First-principles data

dissociation of gaseous YBr<sub>2</sub>(NH<sub>2</sub>) into YBr<sub>2</sub> and NH<sub>2</sub>; B2GP-PLYP-D3(BJ)//ωB97X-D3(BJ) (remark: not checked against measurements); ΔE<sub>diss</sub>(0 K) 4.25 eV
diamond cubic Si, substitutional beryllium (Be<sub>Si</sub>), 1E20 defects/cc, defect charge -2, free-carrier scattering off; HSE06 (partly with r2SCAN force constants) + T-matrix and Boltzmann transport (remark: the same calculation in r2SCAN missed its lab check on dopants that give free carriers); lattice thermal conductivity suppression (1 − κ<sub>L</sub>/κ<sub>L</sub>,0) at 300 K 19 %; 1/κ<sub>defective</sub> − 1/κ<sub>pristine</sub> at 300 K 1.3 m K/kW
the gas-phase dissociative ionization e⁻ + CH2FCH2 → C2H3F + H⁺ + 2 e⁻, parent molecule: 2-fluoroethyl radical; PBE0-D3(BJ)//ωB97X-D3(BJ) (remark: not checked against measurements); thermochemical threshold at 0 K 15.09 eV
a-In–Ga–Zn–O with cation ratio In:Ga:Zn = 2:1:2, O atom (bonded to 2 In, 1 Ga and 1 Zn; 2.75 Å from the defect) at an O vacancy (charge 0; the missing O was bonded to 1 In and 2 Ga; nearest metals Ga at 1.6 Å, Ga at 1.6 Å, In at 2.7 Å, Ga at 3.2 Å and Zn at 3.3 Å); r2SCAN (remark: such values missed their lab check; a learned potential made the glass); ¹⁷O QCC (C_Q) -1.93 MHz; η<sub>Q</sub> 0.84
SiHF adsorbed on Si/Ti-terminated C54-TiSi2(131) (axes a < b < c); rev-vdW-DF2 (remark: this method missed its lab check; some starts fell apart, so it may be short-lived); reaction energy to form it from the gases HF, SiH<sub>4</sub> and H<sub>2</sub> -2.34 eV
Rh(CH<sub>2</sub>CHCH<sub>2</sub>)(CH<sub>2</sub>CHCH)(a) → Rh(CH<sub>2</sub>CHCH<sub>2</sub>)(a) + CH<sub>2</sub>CHCH(a), RhAl(110), Al/Rh termination; harmonic transition-state theory on optB88-vdW//rev-vdW-DF2 (remark: the same calculation in rev-vdW-DF2 missed its lab check on barriers; no saddle, as the path falls straight to the products); log10 of the forward rate constant in s⁻¹ at 200 °C 1.9; log10 of the forward rate constant in s⁻¹ at 300 °C 3.8; log10 of the forward rate constant in s⁻¹ at 400 °C 5.2; log10 of the backward rate constant in site⁻¹ s⁻¹ at 300 °C and unit coverages 12.4
clean (111) surface of copper, reaction HfCp(NMe2)3 → Hf(C5H5)(NMe2)2* + NMe2* (HfCp(NMe2)3 = (cyclopentadienyl)tris(dimethylamido)hafnium) at a full inhibitor layer of 1-octanethiol (bound by OctSH → C8H17S* + ½ H2; 6.1 per nm²), less one molecule per cell,, 10 Pa gas pressure, 1.48 nm² cell; transition-state theory on rev-vdW-DF2//r2SCAN+rVV10 (remark: not checked against measurements; a lower path may exist; a surface atom is drawn up, over an unknown barrier; an inhibitor lifts off the surface, over an unknown barrier; from a constrained structure, not a true saddle; includes a rearrangement of the surface; the final products' energy is unknown; the inhibitors move aside, over an unknown barrier; with estimated vibrations); log10(net TOF / s⁻¹) at 150 °C, without competing reactions -85.5; log10(net TOF / s⁻¹) at 250 °C, without competing reactions -70.2; log10(net TOF / s⁻¹) at 350 °C, without competing reactions -59.8
clean (110) surface of molybdenum, reaction Ru(EtCp)2 → C14H17Ru* + H* (by C-H scission; Ru(EtCp)2 = bis(ethylcyclopentadienyl)ruthenium) at a full inhibitor layer of bis(dimethylamino)dimethylsilane (bound by SiMe2(NMe2)2 → SiC6H17N2* + ½ H2; 2.0 per nm²), less one molecule per cell,, surface cell area 1.54 nm²; r2SCAN+rVV10 (remark: an unconfirmed saddle; the inhibitors move aside, over an unknown barrier); reacting C···H separation at the transition state 1.49 Å; reacting H···Mo separation at the transition state 1.79 Å; reacting C···Mo separation at the transition state 2.27 Å
amorphous SiO<sub>2</sub> with one OH group per six Si atoms (Si<sub>36</sub>O<sub>75</sub>H<sub>6</sub> model), one N2 molecule, bottleneck geometry for a single cell: centre to nearest atom of the empty glass 0.96 Å, shortest guest–glass separation N···H 2.12 Å; r2SCAN+rVV10 (remark: not checked against measurements; the glass is a bond-switching model; the barrier is only a lower bound for its path); permeation barrier (highest point on the lowest-barrier path through the glass, relative to the free gas) 0.76 eV; diffusion barrier (highest point on the lowest-barrier path through the glass, relative to the lowest-energy site) 1.02 eV; zero-point vibrational energy correction to the permeation barrier height 0.04 eV
MgO (100) surface, no adsorbates, reaction Mg(hfac)2* + 2 H* (on O) → Mg vacancy holding 2 H + Mg(hfac)2(g) at a top Mg atom (originally bonded to 5 O), 1.41 nm² supercell; r2SCAN+rVV10 (remark: not checked against measurements; a state may be metastable; crowded by its periodic images); E<sub>des</sub> of the etch product 3.14 eV
pristine iridium (111) substrate, reacted Si2H6 (split into H2Si2 (on Ir) and 4 × H (on Ir)), 0.98 nm⁻² coverage; r2SCAN on r2SCAN+rVV10 geometries (remark: other products may be lower); post-adsorption work function φ 4.61 eV
Ti(NH)I* → Ti(NH)* + I* on N/Ti-terminated TiN(100); rev-vdW-DF2; Ti-I bond length in the transition state (breaking bond) 4.15 Å; imaginary frequency of the transition state (magnitude, rigid slab) 7 1/cm; net Bader charge on the adsorbate in the activated complex -0.44 e; ZPE difference between transition state and initial state -0.02 eV
aqueous speciation reaction [TaF<sub>3</sub>(OH)<sub>2</sub>(H<sub>2</sub>O)] + HF = [TaF<sub>4</sub>(OH)(H<sub>2</sub>O)] + H<sub>2</sub>O; ωB97M-V/SMD//B3LYP-D4 with no outer waters (remark: not checked against measurements, and ωB97M-V/SMD's mean absolute error on binding constants is 8.1 log units); base-10 logarithm of the equilibrium constant at 25 °C 8.5; standard Gibbs free energy of reaction at 25 °C -48.5 kJ mol⁻¹
amorphous In-Ga oxide (In:Ga = 1:1), defect-free; r2SCAN (remark: such values missed their lab check; a learned potential made the glass); ensemble average of the mean ¹⁷O C_Q magnitude over 4 quenched structures 4.19 MHz; mean ¹⁷O QCC magnitude (C_Q, lowest of 4 quenched configurations) 4.03 MHz; average absolute oxygen-17 quadrupole coupling constant C_Q (largest of 4 quenched samples) 4.43 MHz; scatter (1σ) of the mean size of the quadrupole coupling C_Q of ¹⁷O (over 4 quenched samples) 0.17 MHz; mean size of the quadrupole coupling C_Q of ⁷¹Ga (mean over 4 quenched samples) 16.2 MHz; mean size of the quadrupole coupling C_Q of ⁷¹Ga (lowest of 4 quenched samples) 15.3 MHz
amorphous In<sub>2</sub>O<sub>3</sub>, O atom (bonded to 4 In; 2.67 Å from the defect) at an O vacancy holding two H (charge +2; as one H on metal and a hydroxyl; the missing O was bonded to 4 In; nearest metals In at 2.0 Å, In at 2.1 Å, In at 2.7 Å, In at 2.8 Å and In at 3.8 Å); LAK on r2SCAN geometries (remark: such values missed their lab check; a learned potential made the glass); ¹⁷O QCC (C_Q) -2.23 MHz
monoclinic ZrO2 (P21/c), Cd on Zr's site, charge 0, atom: O with 1 O at 1.48 Å and 3 Zr at 2.23 to 2.29 Å, 4.5 Å from the defect; PBEsol ΔSCF on r2SCAN geometries (remark: such values missed their lab check; less sure, as charge may have moved towards the hole); oxygen 1s core-electron binding energy minus its value at the same site in the defect-free lattice 2.87 eV; O 1s binding energy minus its site-averaged value in the defect-free lattice 2.65 eV
rutile-phase TiO<sub>2</sub> containing 1 In and 1 P in place of Ti atoms per 8 formula units, lowest-energy ordering found, stress-free Cm structure, ideal rutile setting with a ≤ b, clamped single-domain response at 0 K; PBEsol (remark: the same calculation in r2SCAN+rVV10 missed its lab check; the field probably drives it into or near another form; the cell is polar, so this may be a frozen ferroelectric's response; undoped rutile TiO2 comes out much too soft); b-axis relative permittivity between −1 and +1 MV/cm 166; induced polarization along b at 1 MV/cm (stiffer sense) 9.75 μC/cm2; ESD at 1 MV/cm along b (stiffer bias polarity) 4.47 J/cm³; field-induced polarization at 1 MV/cm along b in the softer sense 19.40 μC/cm2; energy-storage density W at E = 1 MV/cm (E ∥ b, softer polarity) 9.30 J/cm³
aqueous conversion of [Ge(H2O)4]²⁺ (distorted seesaw, singlet) to [Ge(H2O)3]²⁺ (trigonal pyramidal, singlet), H₂O(l) used to balance the equation; r2SCAN-D4/SMD//B3LYP-D4 with no outer waters (remark: not checked against measurements); ΔG⦵ at 25 °C 10.9 kJ mol⁻¹
gas-phase dissociative electron attachment e⁻ + Ge(iPr)Cl3 → GeCl3 + iPr⁻; r2SCAN-D4//ωB97X-D3(BJ) (remark: not checked against measurements); thermochemical threshold at 0 K 3.24 eV
barium-doped ZrO<sub>2</sub> in the polar Pca2_1 phase, Ba on 3.12% of cation sites with compensating V_O on 1.56% of O sites, (111) thin film under +1% epitaxial strain, equal biaxial, one Zr<sub>31</sub>BaO<sub>63</sub> SQS supercell, single-domain, Cartesian 1 along the longest lattice vector of the polar cell, 3 along +P with fluorite as the zero of polarization; PBEsol (remark: not checked against measurements); stiffness tensor element c<sub>11</sub> 317 GPa; stiffness tensor element c<sub>22</sub> 335 GPa; stiffness tensor element c<sub>33</sub> 339 GPa; stiffness tensor element c<sub>23</sub> 111 GPa; stiffness tensor element c<sub>13</sub> 95 GPa; stiffness tensor element c<sub>12</sub> 119 GPa
gas-phase reaction Mg(SiMe3)Cl → MgCl + SiMe3; a collision-limit estimate on ωB97M(2)//PBE0-D3(BJ) (remark: not checked against measurements); log₁₀ of the upper-bound high-pressure-limit rate coefficient in s⁻¹ at 200 °C -7.1; log₁₀ of the upper-bound high-pressure-limit rate coefficient in s⁻¹ at 300 °C -2.7; log₁₀ of the upper-bound high-pressure-limit rate coefficient in s⁻¹ at 400 °C 0.4
reaction 4 Al(C2H5)3(g) + 2 Ti(CH3)Cl3(g) → TiAl2(s) + 2 Al(C2H5)2Cl(g) + TiCl4(g) + 9 C2H2(g) + 14 H2(g); RPBE//rev-vdW-DF2 (remark: this method missed its lab check, putting depositions too far uphill); reaction energy (electronic) 24.97 eV; Gibbs free energy of reaction at 200 °C and 1 bar partial pressure of each gas 9.62 eV; Gibbs free energy of reaction at 300 °C and 1 bar partial pressure of each gas 7.10 eV; Gibbs free energy of reaction at 400 °C and 1 bar partial pressure of each gas 4.54 eV
gas-phase ion-pair formation e⁻ + Ta(iPr)Cl4 → Ta(iPr)Cl3⁺ (rearranged) + Cl⁻ + e⁻; r2SCAN-D4//ωB97X-D3(BJ) (remark: not checked against measurements); thermochemical threshold at 0 K 6.82 eV
hexagonal Pd<sub>2</sub>Ge, DFT-r2SCAN optimised crystal structure; LAK; ballistic conductance per unit area across the (0001) plane 0.519 ×10¹⁵ S/m²; ballistic conductance per unit area across the (10-10) plane 0.403 ×10¹⁵ S/m²; ballistic conductance per unit area across the (11-20) plane 0.406 ×10¹⁵ S/m²; ballistic conductance per unit area across the (10-11) plane 0.480 ×10¹⁵ S/m²